DFT results

According to r2SCAN meta-GGA, Ti2WB2 (P4/mbm) (no spin) has a heat of formation of -0.68 eV per atom.